At the r²SCAN level, wurtzite-type GaN with calcium substituted on 8.33% and germanium on 8.33% of the cation sites (stress-free, single Ga₄₀Ca₄Ge₄N₄₈ special quasirandom structure, lowest-barrier path found without constraints for polarization reversal in 48 formula units) (remark: not checked against measurements) shows a polarization reversal barrier of 89.8 meV per formula unit.
According to r²SCAN, wurtzite-type GaN with magnesium substituted on 8.33% and silicon on 8.33% of the cation sites (zero stress, one Ga₄₀Mg₄Si₄N₄₈ SQS supercell, coherent switching path through the planar layered-hexagonal structure) (remark: not checked against measurements) has a polarization reversal barrier of 448.3 meV per formula unit, an end-point energy difference of the switching path (final minus initial) at fixed dopant arrangement of 2.2 meV per formula unit and a spontaneous polarisation along c, taken as half the switched charge of 134.3 μC/cm².
According to LDA, vacancy-compensated Sr-doped Pca2₁ HfO₂ (Sr on 6.25% of cation sites, vacancies on 3.12% of O sites) with the dopants filling adjacent cation planes normal to b in turn (σ = 0, Hf₃₀Sr₂O₆₂ cell, uniform +P → tetragonal → −P switching) (remark: not checked against measurements; the tetragonal structure is no minimum here, so the path may pass by others) has a polarization reversal barrier of 89.4 meV per formula unit, an end-point energy difference of the switching path (final minus initial) at fixed dopant arrangement of 39.9 meV per formula unit and a spontaneous polarisation along c, taken as half the switched charge of 43.9 μC/cm².
At the HSE06 on r2SCAN+rVV10 geometries level, wurtzite ZnO containing 50 at.% magnesium relative to total cations ((0001)-oriented film at +1% epitaxial strain, biaxial, one Zn₂₄Mg₂₄O₄₈ special quasirandom structure, uniform switching through the hexagonal layered (h-BN-type) phase) (remark: not checked against measurements) shows a polarization reversal barrier of 151.6 meV per formula unit.
According to r2SCAN+rVV10, vacancy-compensated Ca-doped Pca2₁ HfO₂, Ca on 3.12% of cation sites and vacancies on 1.56% of O sites ((111) layer, 0% biaxial strain, one quasi-random Hf₃₁CaO₆₃ structure, lowest polarization-inversion path found with no constraint on the path, 32 formula units) (remark: not checked against measurements) has a polarization reversal barrier of 52.9 meV per formula unit.
At the LDA level, polar orthorhombic (Pca21) HfO₂ with Ca on 6.25% of the cation sites and Mo on 6.25% of the cation sites (fully relaxed, one Hf₂₈Ca₂Mo₂O₆₄ SQS, uniform shift-across (SA) switching path through Pbcm, O passing through the cation planes) (remark: not checked against measurements) shows a polarization reversal barrier of 143.9 meV per formula unit, an end-point energy difference of the switching path (final minus initial) at fixed dopant arrangement of 1.8 meV per formula unit and a spontaneous polarisation along c, taken as half the switched charge of 67.2 μC/cm².
According to r2SCAN+rVV10, Ti-doped polar orthorhombic HfO₂ (Pca2₁) with Ti on 6.25% of cation sites (film orientation (001), biaxial strain -2%, one Hf₃₀Ti₂O₆₄ SQS, switching path: uniform, via tetragonal) (remark: not checked against measurements) has a polarization reversal barrier of 94.5 meV per formula unit, an end-point energy difference of the switching path (final minus initial) at fixed dopant arrangement of 2.1 meV per formula unit and a spontaneous polarisation along c, taken as half the switched charge of 61.6 μC/cm².
According to HSE06 on r2SCAN+rVV10 geometries, wurtzite AlN containing 41.7 at.% scandium relative to total cations ((0001)-oriented film at -3% epitaxial strain, biaxial, one Al₂₈Sc₂₀N₄₈ special quasirandom structure, uniform switching through the hexagonal layered (h-BN-type) phase) (remark: not checked against measurements) has a polarization reversal barrier of 394.6 meV per formula unit.